First-principles data

compound  space group  case  method  remark  result
gaseous GeCl2I  -  name: dichloroiodogermyl radical  G0W0@ωB97X-D3(BJ)//ωB97X-D3(BJ)  not checked against measurements  BE of occupied level 1 (levels counted from the highest, degeneracies grouped) 9.3 eV; BE of occupied level 2 (levels counted from the highest, degeneracies grouped) 10.4 eV; BE of occupied level 3 (levels counted from the highest, degeneracies grouped) 10.7 eV; BE of occupied level 4 (levels counted from the highest, degeneracies grouped) 11.7 eV; BE of occupied level 5 (levels counted from the highest, degeneracies grouped) 12.0 eV; BE of occupied level 6 (levels counted from the highest, degeneracies grouped) 12.2 eV
sapphire (Al<sub>2</sub>O<sub>3</sub>)  -  F<sub>O</sub>-C<sub>Al</sub> complex, charge +3, spin 1/2, about C1 symmetry, nucleus: O with 3 Al at 1.80 to 1.85 Å, 2.65 Å from the atom with the most spin  PBEsol on HSE06 geometries  -  ¹⁷O A<sub>iso</sub> -6.75 MHz; uniaxial hyperfine constant b of the oxygen-17 nucleus (A∥ = a + 2b) -11.5 MHz; eQV_zz/h at the ¹⁷O nucleus 3.27 MHz; spin density integrated over the atom's Voronoi cell 0.072 electrons
second transition state for Si–O bond breaking in aqueous SiO<sub>2</sub> etching by H2O with the aid of HF (cluster model Si(OH)<sub>2</sub>F-OSi(OH)<sub>3</sub>)  -  3 further explicit waters, etchant at 1 mol/L, associative path; at this point: H transfer  ωB97M-V/SMD//B3LYP-D4  -  Wiberg index of the scissile Si–O bond to the leaving group 0.42; net atomic charge of the silicon centre from intrinsic atomic orbitals 1.92 e; intrinsic atomic orbital (IAO) charge of the departing oxygen -0.93 e
amorphous InGaZnO4 (cooled at 270 K/ps)  -  O atom (of those within 4 Å) whose 1s level changes most at an O vacancy (charge +2)  r2SCAN with half a core hole  such values missed their lab check; a learned potential made the glass; some sites aren't minima in HSE06; some sites include a lasting rearrangement of the glass  center of gravity of the O K-edge absorption between 528 and 548 eV, averaged over the 4 sites with 2 In and 1 Ga nearest neighbors (1 eV broadening, calibrated against the experimental ZnO peak) 538.60 eV; center of gravity of the O K-edge absorption between 528 and 548 eV, averaged over the 3 sites with 2 In and 2 Zn nearest neighbors (1 eV broadening, calibrated against the experimental ZnO peak) 538.61 eV; center of gravity of the O K-edge absorption between 528 and 548 eV, averaged over the 6 sites with 1 In and 2 Ga nearest neighbors (1 eV broadening, calibrated against the experimental ZnO peak) 538.84 eV; site-averaged O K-edge XANES centroid for O coordinated by 1 In + 1 Ga + 2 Zn (5 sites, range 528–548 eV, broadening 1 eV, aligned to the experimental ZnO peak) 538.75 eV; site-averaged O K-edge onset shift ΔE<sub>onset</sub> (34 sites, relative to the same atom in the defect-free cell) -0.12 eV; chemical shift of the O K absorption edge onset relative to the same atom with no defect (bottom of the range over 34 sites) -1.53 eV
an As dangling bond (backed by three Ga) with O in place of the As near the interface of HfO2 on GaAs(110)  -  1.1 Å into the GaAs from interface 2, the lower (110) face of GaAs against HfO2  HSE  one site in one model  total spin magnetisation in charge state -1 1 μ_B; shortest bond length of the O atom, to Ga, charge state -1 1.908 Å; atomic charge of O in the intrinsic atomic orbital basis, charge state -1 -0.76 e; Hirshfeld spin moment of the Ga atom carrying the most spin, charge state -1 0.44 μ_B
amorphous HfO<sub>2</sub> surface carrying 6.7 × 10¹⁴ OH/cm²  -  loss peak (mostly the O-H stretch of weakly hydrogen-bonded OH bonded to two Hf; the higher in wavenumber of 2 such) in the infrared difference spectrum (after less before, reacting groups only, field normal to the surface, 20 cm-1 line width) of the step O-H* + O-HfCl3* → (O)2HfCl2* + HCl (earlier: HfCl4 binds at O-H and loses Cl as HCl), cell area 1.2 nm²  r2SCAN+rVV10  not checked against measurements; one small patch, and a learned potential made the glass; the product may have lower forms  integrated IR intensity of a single line as high as the loss peak, per cell 61 km/mol
Si<sub>2</sub>CN<sub>4</sub>  Aea2, no. 41  point defect Cr<sub>Si</sub>, Δμ<sub>i</sub> = 0 for all elements, relative to the elemental phases  r2SCAN with HSE06 band edges  not checked against measurements  formation energy (E<sub>F</sub> = E<sub>g</sub>/2) 2.80 eV; favoured charge state with the Fermi energy at the middle of the band gap 0.00 e
rutile GeO<sub>2</sub>  P4<sub>2</sub>/mnm, no. 136  point defect Co<sub>Ge</sub>, charge 0, spin 1/2, about D2h symmetry, nucleus: O with 3 Ge at 1.88 to 1.91 Å, 3.92 Å from the atom with the most spin, mean of 8 alike  DD-PBE0 on HSE06 geometries  -  ¹⁷O A<sub>iso</sub> -0.42 MHz; uniaxial hyperfine constant b of the oxygen-17 nucleus (A∥ = a + 2b) -0.41 MHz; eQV_zz/h at the ¹⁷O nucleus 8.02 MHz; spin density integrated over the atom's Voronoi cell 0.001 electrons
HfZrO4  P21  Pt on Hf's site, an ordered alloy  DD-RSH-CAM  -  ZPL (h⁺ capture at q = -1) 3.40 eV; Franck–Condon shift for hole capture at charge -1 1.66 eV; ⟨ħω⟩ (h⁺ capture, initial q = -1) 50 meV; lower bound on the HR factor for hole capture at charge -1 33.4; classical hole capture barrier from the configuration coordinate diagram (initial charge -1) 0.46 eV; emission maximum assuming radiative hole capture by a center of charge -1 1.74 eV
In-Ga-Zn oxide (amorphous, 3:1:1 metal atomic ratio)  -  O atom (neighbours Ga at 1.90 Å (which has 4 O), Zn at 2.01 Å (4 O), In at 2.17 Å (5 O), In at 2.28 Å (6 O)), non-defective cell, melt-quench realization 6  r2SCAN ΔSCF  not checked against measurements; a learned potential made the glass  core-electron binding energy shift ΔCEBE of O 1s from the O mean in the defect-free film 0.46 eV
O interstitial near the polar-face interfaces of SiO<sub>2</sub> on 4H-SiC, model 3  -  1.0 Å into a-SiO<sub>2</sub> from interface 1 (Si-face 4H-SiC(0001)/SiO<sub>2</sub>), coordinated by 2 Si in charge state 0, by 2 Si in charge state -2  HSE  one site in one model; a metastable level; its rebonding leaves an atom further out short of a bond; the defect moves or rebonds away from this site; this method missed its lab check; includes rebonding  vertical charge transition level (charge -1 to -2) above the valence-band maximum of 4H-SiC 3.58 eV; Franck-Condon relaxation energy in charge state -2 after the vertical transition from -1 0.58 eV; mass-weighted displacement ΔQ between charge states -1 and -2 2.9 amu^½ Å
α-cristobalite SiO<sub>2</sub>(101) with 4.9 Q3 silanols (single Si-OH) per nm²  -  reaction O-H* + FeCp2 → O-Fe(C5H5)* + CpH (first ligand exchange), 1.63 nm² surface cell  rev-vdW-DF2//r2SCAN+rVV10  r2SCAN+rVV10 missed its lab check on barriers; a higher saddle may lie on the way; a spin crossing wasn't calculated; a structure isn't fully relaxed; its electronic state is in doubt; the path was followed in a higher electronic state  transition-state energy relative to the adsorbed state 2.53 eV; ΔE‡ measured from the infinitely separated reactants 1.91 eV; reverse reaction barrier relative to the adsorbed product state 0.88 eV; max(E<sub>j</sub> − E<sub>i</sub>) over all states i and later states j of the reaction path, including the desorbed state 2.68 eV
product complex of the gas-phase protolysis Ni(EtCp)2 + HCl → Ni(EtCp)Cl + EtCpH  -  triplet; EtCpH: 1-ethylcyclopentadiene  ωB97X-D3(BJ)  -  relative entropy at 298 K and 1 bar (vs. separated reactants) -129.7 J/(mol K); Hirshfeld fragment charge (first reactant) 0.30 e; summed atomic spin populations Σρ_spin of the reactant 1 fragment 1.90
the reactant complex of the gas-phase reaction Ru(C2H5)Cp(CO)2 + C6H5OH → Ru(OC6H5)Cp(CO)2 + C2H6  -  singlet; second reactant: a molecular model of a phenolic hydroxyl; surface modeled: an oxidised carbon mask, or a resist  ωB97X-D3(BJ)  -  relative entropy at 298 K and 1 bar (vs. separated reactants) -173.1 J/(mol K); Hirshfeld fragment charge (first reactant) -0.04 e
Nb<sub>3</sub>Al  Pm-3n, no. 223  suspended (100)-oriented film, 1.5 nm in thickness,, 11-layer slab, Al/Nb-terminated on both sides  r²SCAN  magnetic here, unlike the bulk, perhaps spuriously; functionals differ widely on its moments  density of states at the Fermi level 1.18 states/(eV atom)
surface reaction Ir(CH<sub>2</sub>CHCHCH<sub>2</sub>)_ads → Ir(CH<sub>2</sub>CHCHCH)_ads + H_ads on single-crystal Ir(100)  -  -  RPBE//rev-vdW-DF2  this method puts whole depositions too far uphill  energy change of the surface reaction, each species adsorbed on its own 0.03 eV
rock-salt MgO with 2 B for Mg and 2 N for O in 16 formula units  -  lowest arrangement found, stress-free, space group Cc, pseudocubic axes a ≤ b ≤ c  DFT-LDA  the same calculation in PBEsol on the r2SCAN+rVV10 structure missed its lab check; the rock-salt cell is probably only metastable  optical relative permittivity parallel to a 3.20; electronic dielectric constant ε<sub>∞</sub> along b 3.30; ε<sub>∞</sub> along c 3.25
SiH<sub>2</sub>I<sub>2</sub>* → SiHI<sub>2</sub>* + H* on Co/Si-terminated CoSi(100) with 0.6 iPr-dad per nm²  -  1.56 nm² cell, iPr-dad: 1,4-diisopropyl-1,4-diazabutadiene  RPBE//rev-vdW-DF2  the clean surface's value is doubtful; the clean surface's cell may differ in width  difference in gas-referenced transition-state energy between the covered and clean surfaces (covered − clean) -0.25 eV
monoclinic ZrO<sub>2</sub>  -  Ti<sub>Zr</sub>-Sc<sub>Zr</sub> complex, charge 0, spin 1/2, about C1 symmetry, nucleus: Zr with 7 O at 2.04 to 2.26 Å, 2.18 Å from the atom with the most spin  PBEsol on HSE06 geometries  a lower, rearranged state exists; the isotropic part lacks core polarization  axial hyperfine parameter b of ⁹¹Zr (defined by A∥ = a + 2b) 0.18 MHz
reaction Rh(cod)(Cp)* → Rh(cyclo[CH2CH2CHCHCH2CHCHCH])(Cp)* + H* on Rh(211) precovered with 7.9 O per nm²  -  1.78 nm² cell, cod: 1,5-cyclooctadiene  harmonic transition-state theory on RPBE//rev-vdW-DF2  the surface itself rearranges; the layer rearranges into a higher form than its reference, and a lower one may exist; an adsorbate's ring lies on the surface, and has nearly left its metal; the barrier may be too high, as the path starts above the reactants' lowest state; may be too fast, as any rise to the separated fragments isn't counted; the reactant is unbound in this method, so this means little  log10 k<sub>fwd</sub> (s⁻¹) at 200 °C 4.3; log10 k<sub>fwd</sub> (s⁻¹) at 300 °C 5.8; log10 k<sub>fwd</sub> (s⁻¹) at 400 °C 6.8
gaseous Zn(iPr)2  -  name: diisopropylzinc  G0W0@ωB97X-D3(BJ)//ωB97X-D3(BJ)  not checked against measurements  BE of occupied level 8 (levels counted from the highest, degeneracies grouped) 14.8 eV; BE of occupied level 9 (levels counted from the highest, degeneracies grouped) 15.0 eV; BE of occupied level 10 (levels counted from the highest, degeneracies grouped) 16.2 eV; BE of occupied level 11 (levels counted from the highest, degeneracies grouped) 16.5 eV; BE of occupied level 12 (levels counted from the highest, degeneracies grouped) 18.6 eV; BE of occupied level 13 (levels counted from the highest, degeneracies grouped) 18.9 eV
bilayer of H-WSeTe (Te-W-Se from the bottom) on H-WSeTe (Se-W-Te from the bottom) sliding from AbA BcB to AbA CaC stacking  -  stacking order: bottom → top, anions: uppercase  r2SCAN+rVV10  not checked against measurements  shear domain wall energy γ<sub>DW</sub> from the Frenkel-Kontorova model 0.847 eV/nm; E<sub>DW</sub> (tensile wall, FK model) 1.316 eV/nm; Frenkel–Kontorova width of a tensile-type domain wall 7.06 nm
NiSi<sub>2</sub>  Fm-3m, no. 225  randomly distributed substitutional Al on Si sites, defect-to-lattice-site ratio 2.9:100, corresponding to 4% of the silicon positions  GGA-PBEsol  -  typical nearest-neighbor distance d(Al–Al) 3.60 Å; typical distance d(Al–Ni) to the closest Ni atom 2.39 Å; typical distance d(Al–Si) to the closest Si atom 2.67 Å; typical nearest-neighbor distance d(Ni–Ni) 3.77 Å; typical distance d(Ni–Si) to the closest Si atom 2.33 Å; typical nearest-neighbor distance d(Si–Si) 2.68 Å
Hf<sub>0.5</sub>Zr<sub>0.5</sub>O<sub>2</sub>:Y (Pca2₁, 12.5% cation-site substitution, 3.12% of O sites vacant for charge balance)  -  in-plane lattice fixed to the polar phase's (001) plane at +2% biaxial strain, most stable orientation of this phase, one Hf<sub>14</sub>Zr<sub>14</sub>Y<sub>4</sub>O<sub>62</sub> special quasirandom structure  HSE06 on r2SCAN+rVV10 geometries  not checked against measurements  energy relative to the polar orthorhombic Pca2_1 film -14.3 meV per formula unit
decomposition of chemisorbed or physisorbed Hf(NH<sub>2</sub>)F to surface-bound Hf(NH)F and H on Hf/N-terminated HfN(100)  -  -  r2SCAN+rVV10//rev-vdW-DF2  this method puts whole depositions too far uphill  energy change of the surface reaction, each species adsorbed on its own -0.53 eV
Hg substituting for Al at the Σ9 (221)[1-10] symmetric tilt grain boundary in fcc Al  -  mercury at an areal density of one atom per 0.48 nm² of interface, tensile loading normal to the interface at 0 K, no transverse strain allowed, 80-site bicrystal with a minimum width of 5.6 Å and interfaces 14 Å apart  GGA-PBEsol  not checked against measurements; the clean boundary gave way in part first, so it may depend much on the loading steps; too small to tell from the scatter between runs  relative change in ideal tensile strength, (σ<sub>max</sub> − σ<sub>max</sub>(clean GB))/σ<sub>max</sub>(clean GB) -7.1 %
Ru<sub>2</sub>Al<sub>3</sub>  I4/mmm, no. 139  suspended (110)-oriented film, 0.22 nm in thickness,, 1 monolayer  PBEsol on rescaled r2SCAN geometries  not checked against measurements  energy ΔE above the bulk crystalline phase (T = 0 K) 1.797 eV/atom; excess energy per unit nominal surface area at 0 K 2.32 J/m²
amorphous Si<sub>44</sub>O<sub>66</sub> cell representing SiOₓ at x = 1.5  -  reaction Si-Si + H2 → Si-H + H-Si of one molecule with one Si-Si bond, at one 2.41 Å bond picked as typical, with the attacked Si bonded to 4 Si, and the leaving Si to 2 O and 2 Si at angles of 102°, 110° and 118° to the bond, in the product  r2SCAN+rVV10  the glass is a bond-switching model  distance d between the Si at the site of attack and the leaving Si 3.41 Å; d(Si–H) between the attacked atom and the attacking atom from the molecule 1.48 Å; distance between the attacking H of the molecule and the transferred H 2.12 Å; d(Si_leaving–H_transferred) 1.47 Å
bare wurtzite ZnO(10-10)  -  recoil ejection of O from the surface, one trajectory with 8.016 eV imparted along the outward normal to O lying 0.99 Å below the uppermost atom and held to the surface by 4 O-Zn bonds, 1.34 nm² surface cell at 0 K  r2SCAN molecular dynamics  -  highest force resisting the escape of O from the surface 4.28 eV/Å; displacement of O along the outward surface normal at the maximum restoring force 1.96 Å; θ<sub>exit</sub> (from the surface normal, as the O comes clear) 18 deg; lateral KE of the ejected O as it comes clear 0.04 eV; kinetic energy of the substrate when O clears the surface 0.75 eV; maximum substrate atom displacement at the moment of O escape 0.55 Å
Al<sub>3</sub>Lu  Pm-3m, no. 221  V<sub>Lu</sub>-C<sub>i</sub> complex  RPBE  not checked against measurements  ΔE<sub>f</sub> relative to the most stable C site (Al-rich limit set by E<sub>f</sub> = 0 for a native defect) 0.17 eV; ΔE<sub>f</sub> relative to the most stable C site (Lu-rich limit set by E<sub>f</sub> = 0 for a native defect) 2.66 eV; formation energy relative to the most stable C site, at the midpoint of the chemical potential range 1.41 eV
individual S atom on an uncovered InP(110) substrate  -  -  transition-state theory on rev-vdW-DF2 with r2SCAN+rVV10's prefactor  the same calculation in r2SCAN+rVV10 missed its lab check on barriers; probably depends on the cell's size  hopping rate per path in the second easiest direction at 25 °C 0.051 s⁻¹; hopping rate per path in the second easiest direction at 100 °C 31 s⁻¹; hopping rate per path in the second easiest direction at 250 °C 48000 s⁻¹; hopping rate per path in the second easiest direction at 400 °C 2.8e+06 s⁻¹
pristine Cu(111)  -  surface Cu atom (bonded to H and 9 Cu, and to Si of the adsorbate; level with the adsorbate-free surface's top heavy atom; one of 2 alike) beside intact adsorbed SiH2(NEt2)2, 0.67 nm⁻² coverage  r2SCAN on r2SCAN+rVV10 geometries  -  ground-state Bader charge of Cu -0.01 e; Bader charge on Cu in the core-hole state, including the charge of the hole 0.50 e